Simulation summary

Crystal	Space group	Method	Remark	Result
NbNiPd	#59	DFT (r2SCAN)	-	field gradient Vzz (Nb) -4.00 ×10²¹ V/m²; field gradient's asymmetry (Nb) 0.73; quadrupole coupling size (Nb) 31.0 MHz; highest NQR line (Nb) 4.93 MHz; field gradient Vzz (Ni) 2.30 ×10²¹ V/m²; field gradient's asymmetry (Ni) 0.63
HfZnIn2	P4/mmm	DFT (r2SCAN)	metallic, and in good metals electrons carry most of the heat	bulk over shear modulus 1.80; longitudinal sound speed 4.10 km/s; transverse sound speed 2.31 km/s; mean sound speed 2.57 km/s; Debye temperature 284 K; minimum lattice thermal conductivity 0.67 W/(m K)
CaYCuTe2S	#63	DFT (r2SCAN)	-	theoretical band gap 0.80 eV
Mg4Rh2PtAu	#166	DFT (r2SCAN)	-	formation energy -0.66 eV/atom
CaAg5Zn2	#71	DFT (r2SCAN)	-	unscreened plasma energy of free electrons 5.62 eV; least unscreened plasma energy over polarisations 5.39 eV; lowest plasmon 7.89 eV; plasmonic quality −ε1/ε2 at 633 nm 2.5; sunlight absorbed by an opaque piece 18 %; daylight through a 10 nm film 40 %
TaNiAs2	#164	DFT (r2SCAN)	-	unscreened plasma energy of free electrons 5.12 eV; least unscreened plasma energy over polarisations 4.80 eV; lowest plasmon 21.33 eV; sunlight absorbed by an opaque piece 43 %; daylight through a 10 nm film 22 %; width of hyperbolic range 0.00 eV
Pb5TeO8	#14	r2SCAN shifted to the HSE06 gap	-	refractive index at 589 nm (at 4° from c) 2.37; refractive index at 589 nm (along b) 2.38; refractive index at 589 nm (nearly perpendicular to the bc plane) 2.40
Cs4PrAc3O8	#166	r2SCAN shifted to the HSE06 gap	-	refractive index at 589 nm (across c) 1.95; refractive index at 589 nm (along c) 1.89
Ti3MoPt	#63	DFT (r2SCAN)	-	volume 15.6 Å³/atom
YZr3Ru4	R-3m	DFT (r2SCAN)	-	states at the Fermi level 0.26 per eV per atom
CaY2Se4	#10	r2SCAN+rVV10	-	gap slope with pressure -55.1 meV/GPa; theoretical gap slope with log volume 2.54 eV; theoretical least direct gap slope with log volume 2.54 eV; hydrostatic bulk modulus 46.1 GPa
VSbF2	C2/m	r2SCAN+U+rVV10	-	largest spin moment within a sphere 2.24 μB